crystal, space group, case, functional, Be–As nearest-neighbour bond length for charge -1 [Å], off-centre displacement of the Be atom at charge -1 [Å]
Al3InAs4, "P-43m, No. 215", "Be(Al) defect, an ordered alloy", HSE, 2.32, 0.00